{"formula": "C7H12Cl2O", "sg": "P-1", "xc": "r²SCAN+rVV10", "electron density of states mass [m_e]": 5.2, "effective density of conduction states at 300 K [per cm³]": 3e+20, "distance to the next conduction band [eV]": 0.05, "hole mass [m_e]": 41, "hole density of states mass [m_e]": 20, "effective density of valence states at 300 K [per cm³]": 2.3e+21}
{"formula": "aluminum selenide", "sg": "P3m1", "xc": "r²SCAN+rVV10", "electron density of states mass [m_e]": 0.83, "effective density of conduction states at 300 K [per cm³]": 1.9e+19, "distance to the next conduction band [eV]": 1.09, "hole mass [m_e]": 0.89, "hole density of states mass [m_e]": 5.3, "effective density of valence states at 300 K [per cm³]": 3e+20}
{"formula": "MnBaPF", "sg": "P4/nmm", "xc": "r2SCAN", "electron density of states mass [m_e]": 7.5, "effective density of conduction states at 300 K [per cm³]": 5.2e+20, "distance to the next conduction band of its spin [eV]": 0.00, "hole mass [m_e]": 0.81, "hole density of states mass [m_e]": 3.3, "effective density of valence states at 300 K [per cm³]": 1.5e+20}
{"formula": "C15H13N3O2", "sg": "P-1", "xc": "r²SCAN+rVV10", "electron density of states mass [m_e]": 5.5, "effective density of conduction states at 300 K [per cm³]": 3.3e+20, "distance to the next conduction band [eV]": 0.08, "hole mass [m_e]": 31, "hole density of states mass [m_e]": 11, "effective density of valence states at 300 K [per cm³]": 9.1e+20}
{"formula": "RbCs2BAs2", "sg": "C2/c", "xc": "r²SCAN+rVV10", "electron density of states mass [m_e]": 1.1, "effective density of conduction states at 300 K [per cm³]": 3e+19, "distance to the next conduction band [eV]": 0.54, "hole mass [m_e]": 3.0, "hole density of states mass [m_e]": 4.9, "effective density of valence states at 300 K [per cm³]": 2.7e+20}
{"formula": "RuPr3O7", "sg": "Amm2", "xc": "r2SCAN", "electron density of states mass [m_e]": 3.1, "effective density of conduction states at 300 K [per cm³]": 1.4e+20, "distance to the next conduction band of its spin [eV]": 0.00, "hole mass [m_e]": 13, "hole density of states mass [m_e]": 9.6, "effective density of valence states at 300 K [per cm³]": 7.5e+20}
{"formula": "Ba2Se3", "sg": "C2/m", "xc": "r²SCAN+rVV10", "electron density of states mass [m_e]": 1.4, "effective density of conduction states at 300 K [per cm³]": 4.2e+19, "distance to the next conduction band [eV]": 1.10, "hole mass [m_e]": 0.90, "hole density of states mass [m_e]": 1.9, "effective density of valence states at 300 K [per cm³]": 6.8e+19}
{"formula": "Ti4Cr2Ba2O13", "sg": "C2/m", "xc": "r²SCAN+U", "electron density of states mass [m_e]": 9.2, "effective density of conduction states at 300 K [per cm³]": 7e+20, "distance to the next conduction band of its spin [eV]": 0.34, "hole mass [m_e]": 21, "hole density of states mass [m_e]": 17, "effective density of valence states at 300 K [per cm³]": 1.7e+21}
{"formula": "C16H12O5S", "sg": "P-1", "xc": "r²SCAN+rVV10", "electron density of states mass [m_e]": 12, "effective density of conduction states at 300 K [per cm³]": 1e+21, "distance to the next conduction band [eV]": 0.02, "hole mass [m_e]": 4.9, "hole density of states mass [m_e]": 5.9, "effective density of valence states at 300 K [per cm³]": 3.6e+20}
{"formula": "V2Br3Cl3", "sg": "P1", "xc": "r²SCAN+U+rVV10", "electron density of states mass [m_e]": 27, "effective density of conduction states at 300 K [per cm³]": 3.5e+21, "distance to the next conduction band of its spin [eV]": 0.00, "hole mass [m_e]": 5.6, "hole density of states mass [m_e]": 10, "effective density of valence states at 300 K [per cm³]": 8.1e+20}
{"formula": "Cu3Ca2O4Br2", "sg": "I4/mmm", "xc": "r2SCAN", "electron density of states mass [m_e]": 1.7, "effective density of conduction states at 300 K [per cm³]": 5.6e+19, "distance to the next conduction band of its spin [eV]": 0.25, "distance to the conduction bottom of the other spin [eV]": 0.04, "hole mass [m_e]": 1.3, "hole density of states mass [m_e]": 2.0}
{"formula": "FeNaCsBr4", "sg": "P-1", "xc": "r²SCAN+U+rVV10", "electron density of states mass [m_e]": 22, "effective density of conduction states at 300 K [per cm³]": 2.5e+21, "distance to the next conduction band of its spin [eV]": 0.26, "hole mass [m_e]": 8.0, "hole density of states mass [m_e]": 7.2, "effective density of valence states at 300 K [per cm³]": 4.8e+20}